Simulation summary

trigonal F6GeK2, Cl substitutional on F / r2SCAN with HSE06 band edges (remark: further charges may be stable) / zero-phonon line energy E_ZPL for capture of an electron by the defect with charge +1: 6.88 eV / dFC (electron capture, initial charge state +1): 2.06 eV / average phonon energy for electron capture in charge state +1: 45 meV / lower-bound Huang-Rhys factor for capture of an electron by the defect with charge +1: 45.6 / classical energy barrier to non-radiative electron capture by the defect in charge state +1: 2.81 eV / free-to-bound emission peak (radiative electron capture, initial q = +1): 4.82 eV
Ag2MgSnS4 in I-4, Sb on Sn's site / r2SCAN with HSE06 band edges / ZPL position for hole capture by a center of charge 0: 1.16 eV / Franck-Condon shift dFC for capture of a hole by a center of charge 0: 0.38 eV / mean energy of the phonons coupled to hole capture by a centre of charge 0: 33 meV / S (Huang–Rhys, lower bound) for h⁺ capture at q = 0: 11.8 / classical barrier for nonradiative hole capture in charge state 0: 0.39 eV / vertical emission energy for radiative hole capture by the 0 state: 0.77 eV